DFT results

Q: What does r2SCAN give for antipolar orthorhombic (Pbca) Hf0.5Zr0.5O2 with Y on 6.25% of the cation sites, Ge on 3.12% of the cation sites and compensating vacancies on 1.56% of the O sites (stress-free, one quasi-random Zr15Hf14Y2GeO63 cell) (remark: not checked against measurements)?
A: The calculated band gap (counting any defect levels) is 4.25 eV.